First-principles data

formula; system; theory; remark; result
H3PO4-mediated Ga–O bond scission in the Ga2O3 model cluster Ga(OH)F(H2O)-OGa(OH)2(H2O) in water; 3 further explicit waters, etchant at 1 mol/L, an alternative to the lowest path found, a path on which the metal first binds the new group; PBE0-D3(BJ)/SMD//B3LYP-D4; "this method missed its lab check; the metal has fewer neighbors than in many solids, so may react far more easily than its film; the metal may hold too few waters; ωB97M-V's barriers on metals are below measured ones; forms with a further bridge, which can be much lower, were left out"; Δ‡G at 25 °C (greatest increase from the reactants or any preceding local minimum) 43.5 kJ/mol
splitting of the silicon–hydrogen bond of SiH(SiH3)2–H (a cluster mimicking silicon) by the F⁻ anion in water; 2 further explicit waters, etchant at 1 mol/L, associative path; r²SCAN-D4/SMD//B3LYP-D4; this method missed its lab check; "Δ‡G at 25 °C (greatest increase from the reactants or any preceding local minimum) 97.3 kJ/mol; log10(k_Eyring/s⁻¹) per bond at 25 °C with 1 mol/L etchant -4.3"
HF2⁻-induced splitting of Si(OH)3-OSiH3 (SiO2 model cluster) at its Si–O bond under aqueous conditions; 4 further explicit waters, etchant at 1 mol/L, associative path; r²SCAN-D4/SMD//B3LYP-D4; this method missed its lab check; "Δ‡G at 25 °C (greatest increase from the reactants or any preceding local minimum) 47.1 kJ/mol; log10(k_Eyring/s⁻¹) per bond at 25 °C with 1 mol/L etchant 4.5"
Si–C bond cleavage in the SiC or SiCO cluster model Si(CH2SiH3)2F-CH2SiH3 by HF in aqueous solution; 3 further explicit waters, etchant at 1 mol/L, associative path; ωB97M-V/C-PCM//B3LYP-D4; this method missed its lab check; "Δ‡G at 25 °C (greatest increase from the reactants or any preceding local minimum) 171.9 kJ/mol; log10(k_Eyring/s⁻¹) per bond at 25 °C with 1 mol/L etchant -17.3"
Si nitride Si-N bond cleavage by NH2O⁻ (Si(OH)3-N(SiH3)2 cluster, aqueous phase); 3 further explicit waters, etchant at 1 mol/L, associative path; ωB97M-V/C-PCM//B3LYP-D4; "this method missed its lab check; ωB97M-V's Si-N barriers are far below those from measured etch rates"; "Δ‡G at 25 °C (greatest increase from the reactants or any preceding local minimum) 74.7 kJ/mol; log10(k_Eyring/s⁻¹) per bond at 25 °C with 1 mol/L etchant -0.3"
aqueous-phase Si–O bond scission in the SiO2 model cluster Si(OSiH3)2F-OSiH3 by H2O with the assistance of ethylenediamine (EDA); 3 further explicit waters, etchant at 1 mol/L, associative path; ωB97M-V/SMD//B3LYP-D4; this method missed its lab check; "Δ‡G at 25 °C (greatest increase from the reactants or any preceding local minimum) 42.2 kJ/mol; log10(k_Eyring/s⁻¹) per bond at 25 °C with 1 mol/L etchant 5.4"
Si–O bond cleavage in Si(OH)3-OSi(OH)3 (a cluster model of SiO2) by F⁻ in aqueous solution; 4 further explicit waters, etchant at 1 mol/L, associative path; ωB97M-V/C-PCM//B3LYP-D4; this method missed its lab check; "Δ‡G at 25 °C (greatest increase from the reactants or any preceding local minimum) 54.5 kJ/mol; log10(k_Eyring/s⁻¹) per bond at 25 °C with 1 mol/L etchant 3.2"
hydrolysis of the Ge–Sn bond in the GeSn cluster model GeH2(OH)-SnH3 by H2O in aqueous solution; 3 further explicit waters, in pure water, an alternative to the lowest path found, direct path with no adduct; ωB97M-V/SMD//B3LYP-D4; this method missed its lab check; Δ‡G at 25 °C (greatest increase from the reactants or any preceding local minimum) 121.7 kJ/mol
Sn–O bond cleavage in Sn(OH)3-OSn(OH)3 (a cluster model of SnO2) by aqueous NH2OH attacking through its O atom; 3 further explicit waters, etchant at 1 mol/L, an alternative to the lowest path found, a path on which the metal first binds the new group; ωB97M-V/C-PCM//B3LYP-D4; "this method missed its lab check; the metal has fewer neighbors than in many solids, so may react far more easily than its film; the metal may hold too few waters; ωB97M-V's barriers on metals are below measured ones; forms with a further bridge, which can be much lower, were left out"; Δ‡G at 25 °C (greatest increase from the reactants or any preceding local minimum) 72.1 kJ/mol
aqueous cleavage of the Si-N bond of SiCl(OH)2-NHSiH3 (a cluster model of nitride with leftover Cl) by HF; 3 further explicit waters, etchant at 1 mol/L, associative path; DLPNO-CCSD(T)/CBS//B3LYP-D4 plus ωB97M-V/SMD solvation; "this method missed its lab check; ωB97M-V's Si-N barriers are far below those from measured etch rates"; "Δ‡G at 25 °C (greatest increase from the reactants or any preceding local minimum) 53.0 kJ/mol; log10(k_Eyring/s⁻¹) per bond at 25 °C with 1 mol/L etchant 3.5"
aqueous-phase Ge–Ge cleavage reaction of GeHF2-GeH3 (a cluster model for Ge) with F⁻; 3 further explicit waters, etchant at 1 mol/L, associative path; r²SCAN-D4/SMD//B3LYP-D4; "this method missed its lab check; B3LYP-D4 and ωB97M-V disagree, so the saddle may be misplaced; ωB97M-V's barriers for Ge and SiGe are far above those from measured etch rates"; "Δ‡G at 25 °C (greatest increase from the reactants or any preceding local minimum) 113.9 kJ/mol; log10(k_Eyring/s⁻¹) per bond at 25 °C with 1 mol/L etchant -7.2"
the aqueous cleavage of the Si-Sn bond of SiF3-SnH3 (a cluster model of SiGeSn) by F⁻; 3 further explicit waters, etchant at 1 mol/L, associative path; ωB97M-V/C-PCM//B3LYP-D4; "this method missed its lab check; rough, as its top isn't a saddle"; "Δ‡G at 25 °C (greatest increase from the reactants or any preceding local minimum) 29.6 kJ/mol; log10(k_Eyring/s⁻¹) per bond at 25 °C with 1 mol/L etchant 7.6"
aqueous cleavage of the Si-O bond of Si(OH)2-O in the ring Si(OH)2O(Si(OH)2O)2 (a cluster model of strained SiO2) by H3PO4; 3 further explicit waters, etchant at 1 mol/L, an alternative to the lowest path found, associative path; ωB97M-V/SMD//B3LYP-D4; this method missed its lab check; Δ‡G at 25 °C (greatest increase from the reactants or any preceding local minimum) 77.5 kJ/mol
Si(OH)3-OB(OH)2 + H3PO4 reaction in water (Si–O cleavage, borosilicate glass cluster model); 3 further explicit waters, etchant at 1 mol/L, associative path; LC-ωPBE-D3(BJ)/SMD//B3LYP-D4; this method missed its lab check; "Δ‡G at 25 °C (greatest increase from the reactants or any preceding local minimum) 59.6 kJ/mol; log10(k_Eyring/s⁻¹) per bond at 25 °C with 1 mol/L etchant 2.4"
aqueous oxidation of the Si-Si bond of Si(SiH3)(PH2)(OH)-SiH3 (a cluster model of silicon with phosphorus) by H2O2; 3 further explicit waters, etchant at 1 mol/L, multistep oxidation; PBE0-D3(BJ)/SMD//B3LYP-D4; this method missed its lab check; "Δ‡G at 25 °C (greatest increase from the reactants or any preceding local minimum) 110.5 kJ/mol; log10(k_Eyring/s⁻¹) per bond at 25 °C with 1 mol/L etchant -6.6"
HF2⁻-induced splitting of YCl2(H2O)-OY(OH)2(H2O) (Y2O3 model cluster) at its Y–O bond under aqueous conditions; 3 further explicit waters, etchant at 1 mol/L, a path on which the metal first binds the new group; ωB97M-V/C-PCM//B3LYP-D4; "this method missed its lab check; the metal has fewer neighbors than in many solids, so may react far more easily than its film; the metal may hold too few waters; ωB97M-V's barriers on metals are below measured ones; forms with a further bridge, which can be much lower, were left out"; "Δ‡G at 25 °C (greatest increase from the reactants or any preceding local minimum) 68.6 kJ/mol; log10(k_Eyring/s⁻¹) per bond at 25 °C with 1 mol/L etchant 0.8"
Si nitride Si-N bond cleavage by NH2O⁻ (Si(NHSiH3)2(OH)-NHSiH3 cluster, aqueous phase); 3 further explicit waters, etchant at 1 mol/L, associative path; ωB97M-V/SMD//B3LYP-D4; "this method missed its lab check; ωB97M-V's Si-N barriers are far below those from measured etch rates"; "Δ‡G at 25 °C (greatest increase from the reactants or any preceding local minimum) 48.9 kJ/mol; log10(k_Eyring/s⁻¹) per bond at 25 °C with 1 mol/L etchant 4.2; decimal logarithm of the second-order Eyring rate coefficient per bond in dm³ mol⁻¹ s⁻¹ at 25 °C and infinite dilution 7.0"
the aqueous cleavage of the Si-O bond of Si(CH3)2-O in the ring Si(CH3)2O(SiH2O)2 (a cluster model of a low-k organosilicate) by water; 3 further explicit waters, in pure water, direct path with no adduct; PBE0-D3(BJ)/SMD//B3LYP-D4; this method missed its lab check; "Δ‡G at 25 °C (greatest increase from the reactants or any preceding local minimum) 130.7 kJ/mol; log₁₀(k_TST/s⁻¹) per bond (pure H₂O, 25 °C) -10.1"
aqueous cleavage of the Si-O bond of Si(CH2NH2)(OH)2-OSiH3 (a cluster model of a low-k film or a silane's monolayer) by F⁻; 3 further explicit waters, etchant at 1 mol/L, associative path; PBE0-D3(BJ)/SMD//B3LYP-D4; this method missed its lab check; "Δ‡G at 25 °C (greatest increase from the reactants or any preceding local minimum) 50.4 kJ/mol; log10(k_Eyring/s⁻¹) per bond at 25 °C with 1 mol/L etchant 4.0"
the aqueous oxidation of the Si-Si bond of SiH2(OH)-SiH2PH2 (a cluster model of phosphorus-doped silicon) by H2O2; 3 further explicit waters, etchant at 1 mol/L, multistep oxidation; ωB97M-V/C-PCM//B3LYP-D4; this method missed its lab check; "Δ‡G at 25 °C (greatest increase from the reactants or any preceding local minimum) 89.0 kJ/mol; log10(k_Eyring/s⁻¹) per bond at 25 °C with 1 mol/L etchant -2.8"
aqueous cleavage of the Si-O bond of SiF3-OGe(OH)3 (a cluster model of SiGe's oxide) by water (helped by H3PO4); 3 further explicit waters, etchant at 1 mol/L, an alternative to the lowest path found, associative path; ωB97M-V/SMD//B3LYP-D4; this method missed its lab check; Δ‡G at 25 °C (greatest increase from the reactants or any preceding local minimum) 45.5 kJ/mol
aqueous cleavage of the Si-O bond of C6H18O3Si3 (SMILES C[Si]1(C)O[Si](C)(C)[O:2][Si:1](C)(C)O1, between its mapped atoms) by acid hydrolysis with H3O⁺; 3 further explicit waters, etchant at 1 mol/L, an alternative to the lowest path found, associative path; LC-ωPBE-D3(BJ)/SMD//B3LYP-D4; "this method missed its lab check; probably too high, as the hydronium must stay beside the bond"; Δ‡G at 25 °C (greatest increase from the reactants or any preceding local minimum) 96.0 kJ/mol
Si-C bond breaking by F⁻ in the water-solvated SiF3-CH3 cluster model of a low-dielectric-constant organosilicate; 4 further explicit waters, etchant at 1 mol/L, associative path; ωB97M-V/C-PCM//B3LYP-D4; this method missed its lab check; "Δ‡G at 25 °C (greatest increase from the reactants or any preceding local minimum) 121.4 kJ/mol; log10(k_Eyring/s⁻¹) per bond at 25 °C with 1 mol/L etchant -8.5"
aqueous cleavage of the Si-Si bond of SiF-Si under the dimer of a nine-atom cage cut from Si(100) and capped with H (a cluster model of silicon) by F⁻; 3 further explicit waters, etchant at 1 mol/L, an alternative to the lowest path found, associative path; ωB97M-V/SMD//B3LYP-D4; "this method missed its lab check; rough, as a constrained structure stands in for a saddle"; Δ‡G at 25 °C (greatest increase from the reactants or any preceding local minimum) 65.9 kJ/mol